DFT results

B2 TiCo (space group Pm-3m) / PW91 / net spin moment: 0.43 Bohr magnetons per atom
C1 Ge4 (space group I-4m2) / DFT (PBEsol) / formation energy per atom: 0.45 eV/atom